Simulation summary

At the LDA level, CsCl-type NiAl shows an electronic DOS in a window of about ±0.4 eV centered on the Fermi energy of 0.424 states/eV per atom.